Computed values

| crystal | case | theory | remark | formation energy of the O-deficient interface from the stoichiometric one, referenced to O2 at 0 K without correction [eV per O removed] |
|---|---|---|---|---|
| (001)-oriented polar orthorhombic Hf0.5Zr0.5O2 (space group Pca2_1) between short-circuited (110)-oriented molybdenum electrodes | 8 cation planes thick, ordered alloy, bcc Mo strained to fit the film, abrupt single-domain model, polarization counted from cubic fluorite, with 1 O removed for each outermost cation at its top interface, polarized toward the top interface | PBEsol on r2SCAN+rVV10 geometries | not checked against measurements; includes any change in the interface's reconstruction | 4.50 |
| (001)-oriented polar orthorhombic Hf0.5Zr0.5O2 (space group Pca2_1) between short-circuited (110)-oriented tungsten electrodes | 8 cation planes thick, ordered alloy, bcc W strained to fit the film, abrupt single-domain model, polarization counted from cubic fluorite, with 1 O removed for each outermost cation at its top interface, polarized away from the top interface | PBEsol on r2SCAN+rVV10 geometries | not checked against measurements; includes any change in the interface's reconstruction | 4.24 |